Simulation summary

compound & space group & case & lab value & theory & remark & result \\
\hline
ordered NbS$_{0.75}$Se$_{1.25}$ & No. 156 & [1-100] axis strained by +2.4%, remaining dimensions unchanged & - & HSE06+D3(BJ) & - & calculated energy gap 0.00 eV \\
Sc4AsS4 & I4/m & - & - & optB86b-vdW & - & atomic volume 19.8 Å³ per atom \\
zirconium rhodium phosphide ZrRhP & No. 216 & - & - & hybrid DFT (HSE06) & - & calculated lowest direct bandgap 2.369 eV \\
CrMn2Ga & Fm-3m & +2.4% biaxial strain in the (001) plane, other dimensions held & - & DFT (PBEsol) & doubtful & frequency of the lowest Γ-point optical mode (negative values denote imaginary frequencies) 87.81 cm⁻¹ \\
Al1 Bi1 Li1 O6 Sc1 & No. 146 & - & - & DFT (PBEsol) & without LO-TO splitting & highest Γ-point phonon frequency 669 cm⁻¹ \\
As5 Ga1 In6 P2 & No. 160 & - & - & PET-OMat-S (machine-learned potential) & - & enthalpy of formation -0.24 eV/atom \\
Al3 N1 P2 & No. 115 & [001] axis strained by +3%, remaining dimensions unchanged & - & DFT (PBEsol) & - & strain energy 5.869 meV per atom; uniaxial stress (tension positive) 3.872 GPa \\
ScPbIO6 & P312 & - & - & DFT (r2SCAN) & - & enthalpy of formation -1.59 eV/atom \\
wurtzite MgO & P63mc & - & MgO (Fm-3m): refractive index = 1.7 (approximate) & HSE06+BSE & - & index of refraction at 589 nm (excitons included) 1.778 \\
ZrNiCu4 & F-43m & - & - & hybrid DFT (HSE06) & without LO-TO splitting & highest Γ-point phonon frequency 354 cm⁻¹ \\
C1 P1 Zr2 & No. 123 & - & - & DFT (r2SCAN) & - & electronic density of states near the Fermi level (within about 0.4 eV) 0.304 states/eV per atom; G$_H$ 120.4 GPa; E$_{Hill}$ 293.4 GPa; ω$_{max}$(Γ) of the simulation cell 436.5 cm⁻¹; mixing energy relative to ZrC and ZrP in the Fm-3m structure 255.9 meV per atom; Poisson's ratio (Hill) 0.218 \\
NaOsF6 & R-3m & - & - & r2SCAN+D3(BJ) & - & enthalpy of formation -2.30 eV/atom \\
C2SiGe3 & Cm & - & - & HSE12s & - & electronic density of states near the Fermi level (within about 0.2 eV) 0.127 states/eV per atom \\
intermetallic MgTaCu$_2$ & No. 123 & - & - & hybrid DFT (HSE06) & doubtful: it includes the strain energy of another functional's geometry & enthalpy of formation 0.07 eV/atom \\
Cd1 Hg5 S2 Te4 & No. 156 & - & - & r2SCAN+rVV10 & - & enthalpy of formation -0.21 eV/atom \\
Hf4SbAs3Bi4 & I4mm & - & - & DFT (PBEsol) & - & atomic volume 23.8 Å³ per atom \\